First-principles data

α-cristobalite SiO2(101) with 4.9 F per nm², reaction Si* + F* + Htfac(g) → Si(tfac)* + HF(g) (tfac = trifluoroacetylacetonate) at a top Si atom (originally bonded to 3 O and 1 F), 1.63 nm² cell by r2SCAN+rVV10 (remark: not checked against measurements) -> ligand-uptake reaction energy 0.64 eV
a-InGaZnO$_4$ cooled at a rate of 270 × 10¹² K/s, O atom (bonded to 3 In; 2.79 Å from the defect) at an O vacancy holding two H (charge +2; as one H on metal and a hydroxyl; the missing O was bonded to 2 In, 1 Ga and 1 Zn; nearest metals Ga at 1.7 Å, Zn at 2.2 Å, In at 2.3 Å, In at 2.3 Å and In at 3.7 Å) by DFT-r2SCAN (remark: not checked against measurements; a learned potential made the glass; without the cell's charged background, about 0.2 eV higher per unit of positive charge; with the core hole its sign may differ) -> O 1s XPS binding energy shift (initial-state approximation) referenced to the mean of all O sites in the defect-free film -0.10 eV, initial-state oxygen 1s core-electron binding energy minus that of the same atom without the defect 0.30 eV